Calculated properties

- Cs3Sr2CaCl9 in No. 164: r²SCAN+rVV10 electron density of states mass 0.41 m_e, effective density of conduction states at 300 K 6.6e+18 per cm³, distance to the next conduction band 0.44 eV, hole mass 2.8 m_e, hole density of states mass 9.6 m_e, effective density of valence states at 300 K 7.5e+20 per cm³
- Na2AgPaBr8 in No. 10: r²SCAN+rVV10 electron density of states mass 27 m_e, effective density of conduction states at 300 K 3.5e+21 per cm³, distance to the next conduction band 0.15 eV, hole mass 1.6 m_e, hole density of states mass 3.3 m_e, effective density of valence states at 300 K 1.5e+20 per cm³
- Tl3Bi2InS6 in No. 12: r²SCAN+rVV10 electron density of states mass 0.41 m_e, effective density of conduction states at 300 K 6.6e+18 per cm³, distance to the next conduction band 1.00 eV, hole mass 0.81 m_e, hole density of states mass 2.2 m_e, effective density of valence states at 300 K 8.3e+19 per cm³
- protactinium tetrafluoride in No. 114: r2SCAN electron density of states mass 14 m_e, effective density of conduction states at 300 K 1.3e+21 per cm³, distance to the next conduction band of its spin 0.00 eV, distance to the conduction bottom of the other spin 0.66 eV, hole mass 4.9 m_e, hole density of states mass 2.8 m_e
- Mg2Sc3CrS8 in No. 166: r2SCAN electron density of states mass 2.7 m_e, effective density of conduction states at 300 K 1.1e+20 per cm³, distance to the next conduction band of its spin 0.22 eV, hole mass 1.4 m_e, hole density of states mass 2.9 m_e, effective density of valence states at 300 K 1.2e+20 per cm³
- TaMo2O6 in No. 102: r²SCAN+U electron density of states mass 5.5 m_e, effective density of conduction states at 300 K 3.2e+20 per cm³, distance to the next conduction band of its spin 1.12 eV, hole mass 2.7 m_e, hole density of states mass 5.7 m_e, effective density of valence states at 300 K 3.5e+20 per cm³
- Tl2ReF6 in No. 164: r2SCAN electron density of states mass 16 m_e, effective density of conduction states at 300 K 1.7e+21 per cm³, distance to the next conduction band of its spin 0.00 eV, hole mass 27 m_e, hole density of states mass 24 m_e, effective density of valence states at 300 K 2.9e+21 per cm³
- BaCeW2N6 in No. 38: r2SCAN electron density of states mass 0.56 m_e, effective density of conduction states at 300 K 1.1e+19 per cm³, distance to the next conduction band 0.62 eV, hole mass 1.6 m_e, hole density of states mass 1.6 m_e, effective density of valence states at 300 K 5.3e+19 per cm³
- BaPtH4 in Immm: r2SCAN electron density of states mass 0.60 m_e, effective density of conduction states at 300 K 1.2e+19 per cm³, distance to the next conduction band 2.55 eV, hole mass 0.82 m_e, hole density of states mass 0.87 m_e, effective density of valence states at 300 K 2e+19 per cm³
- lithium scandium pyrophosphate in No. 4: r2SCAN electron density of states mass 4.6 m_e, effective density of conduction states at 300 K 2.4e+20 per cm³, distance to the next conduction band 0.06 eV, hole mass 8.2 m_e, hole density of states mass 12 m_e, effective density of valence states at 300 K 1e+21 per cm³
- Li4ScOsO6 in No. 5: r2SCAN electron density of states mass 8.4 m_e, effective density of conduction states at 300 K 6.1e+20 per cm³, distance to the next conduction band of its spin 0.01 eV, hole mass 5.8 m_e, hole density of states mass 5.2 m_e, effective density of valence states at 300 K 2.9e+20 per cm³
- Rb3NpF8 in No. 139: r2SCAN electron density of states mass 16 m_e, effective density of conduction states at 300 K 1.6e+21 per cm³, distance to the next conduction band of its spin 0.36 eV, distance to the conduction bottom of the other spin 1.33 eV, hole density of states mass 29 m_e, effective density of valence states at 300 K 3.8e+21 per cm³
- CsRbSiTeSe2 in C2/m: r²SCAN+rVV10 electron density of states mass 1.0 m_e, effective density of conduction states at 300 K 2.7e+19 per cm³, distance to the next conduction band 0.73 eV, hole mass 1.4 m_e, hole density of states mass 1.4 m_e, effective density of valence states at 300 K 4e+19 per cm³
- Rb3K3HgF8 in No. 166: r2SCAN electron density of states mass 0.90 m_e, effective density of conduction states at 300 K 2.1e+19 per cm³, distance to the next conduction band 2.64 eV, hole density of states mass 33 m_e, effective density of valence states at 300 K 4.7e+21 per cm³, distance to the next valence band 0.00 eV
- KSF5 in Cc: r2SCAN electron density of states mass 5.9 m_e, effective density of conduction states at 300 K 3.6e+20 per cm³, distance to the next conduction band 0.00 eV, hole mass 13 m_e, hole density of states mass 26 m_e, effective density of valence states at 300 K 3.3e+21 per cm³
- BaV2F7 in P21/c: r²SCAN+U electron density of states mass 17 m_e, effective density of conduction states at 300 K 1.8e+21 per cm³, distance to the next conduction band of its spin 0.00 eV, distance to the conduction bottom of the other spin 2.07 eV, hole mass 17 m_e, hole density of states mass 8.2 m_e
- BaCr2(SeO3)4 in No. 2: r²SCAN+U electron density of states mass 2.1 m_e, effective density of conduction states at 300 K 7.5e+19 per cm³, distance to the next conduction band of its spin 0.14 eV, hole mass 7.8 m_e, hole density of states mass 5.5 m_e, effective density of valence states at 300 K 3.3e+20 per cm³
- K3TmNb2O8 in No. 164: r2SCAN electron density of states mass 1.9 m_e, effective density of conduction states at 300 K 6.5e+19 per cm³, distance to the next conduction band 0.00 eV, hole mass 3.9 m_e, hole density of states mass 9.0 m_e, effective density of valence states at 300 K 6.7e+20 per cm³
- monoclinic tridymite (silica) in No. 9: r2SCAN electron density of states mass 0.55 m_e, effective density of conduction states at 300 K 1e+19 per cm³, distance to the next conduction band 0.07 eV, hole mass 6.2 m_e, hole density of states mass 4.4 m_e, effective density of valence states at 300 K 2.3e+20 per cm³
- KInSiS4 in No. 63: r²SCAN+rVV10 electron density of states mass 0.44 m_e, effective density of conduction states at 300 K 7.3e+18 per cm³, distance to the next conduction band 0.54 eV, hole mass 1.7 m_e, hole density of states mass 5.4 m_e, effective density of valence states at 300 K 3.2e+20 per cm³
- RbNa2RhH6 in P-3m1: r2SCAN electron density of states mass 0.63 m_e, effective density of conduction states at 300 K 1.3e+19 per cm³, distance to the next conduction band 2.44 eV, hole mass 21 m_e, hole density of states mass 34 m_e, effective density of valence states at 300 K 4.9e+21 per cm³
- TmHIBr in R3m: r²SCAN+rVV10 electron density of states mass 3.8 m_e, effective density of conduction states at 300 K 1.9e+20 per cm³, distance to the next conduction band 0.51 eV, hole mass 0.99 m_e, hole density of states mass 2.2 m_e, effective density of valence states at 300 K 8.3e+19 per cm³
- FeGa2VO6 in No. 15: r²SCAN+U electron density of states mass 9.5 m_e, effective density of conduction states at 300 K 7.4e+20 per cm³, distance to the next conduction band of its spin 0.00 eV, hole mass 15 m_e, hole density of states mass 11 m_e, effective density of valence states at 300 K 9.3e+20 per cm³
- C14H14CdN4S2 in P21/c: r²SCAN+rVV10 electron density of states mass 6.1 m_e, effective density of conduction states at 300 K 3.8e+20 per cm³, distance to the next conduction band 0.00 eV, hole mass 18 m_e, hole density of states mass 13 m_e, effective density of valence states at 300 K 1.2e+21 per cm³
- FrLi2As in No. 59: r²SCAN+rVV10 electron density of states mass 0.20 m_e, effective density of conduction states at 300 K 2.2e+18 per cm³, distance to the next conduction band 0.77 eV, hole mass 0.62 m_e, hole density of states mass 1.7 m_e, effective density of valence states at 300 K 5.8e+19 per cm³
- Ba2GeF8 in No. 12: r2SCAN electron density of states mass 0.64 m_e, effective density of conduction states at 300 K 1.3e+19 per cm³, distance to the next conduction band 1.49 eV, hole mass 7.1 m_e, hole density of states mass 17 m_e, effective density of valence states at 300 K 1.7e+21 per cm³
- Na2Ga2O2SeS in No. 6: r2SCAN electron density of states mass 0.29 m_e, effective density of conduction states at 300 K 3.9e+18 per cm³, distance to the next conduction band 1.74 eV, hole mass 0.74 m_e, hole density of states mass 2.1 m_e, effective density of valence states at 300 K 7.8e+19 per cm³
- RbPd2O3 in R-3m: r2SCAN electron density of states mass 13 m_e, effective density of conduction states at 300 K 1.2e+21 per cm³, distance to the next conduction band 0.01 eV, hole mass 2.5 m_e, hole density of states mass 7.7 m_e, effective density of valence states at 300 K 5.3e+20 per cm³
- Cs2Er2PuS6 in No. 12: r²SCAN+rVV10 electron density of states mass 15 m_e, effective density of conduction states at 300 K 1.5e+21 per cm³, distance to the next conduction band of its spin 0.18 eV, hole mass 2.2 m_e, hole density of states mass 3.2 m_e, effective density of valence states at 300 K 1.4e+20 per cm³
- RbSbClF3 in No. 2: r2SCAN electron density of states mass 1.2 m_e, effective density of conduction states at 300 K 3.5e+19 per cm³, distance to the next conduction band 0.62 eV, hole mass 6.1 m_e, hole density of states mass 7.7 m_e, effective density of valence states at 300 K 5.4e+20 per cm³
- K2AgPbF8 in No. 2: r2SCAN electron density of states mass 5.5 m_e, effective density of conduction states at 300 K 3.3e+20 per cm³, distance to the next conduction band of its spin 1.12 eV, distance to the conduction bottom of the other spin 1.08 eV, hole mass 17 m_e, hole density of states mass 8.5 m_e
- AgBi2TaO6 in No. 14: r2SCAN electron density of states mass 0.49 m_e, effective density of conduction states at 300 K 8.5e+18 per cm³, distance to the next conduction band 0.90 eV, hole mass 1.2 m_e, hole density of states mass 2.0 m_e, effective density of valence states at 300 K 7.3e+19 per cm³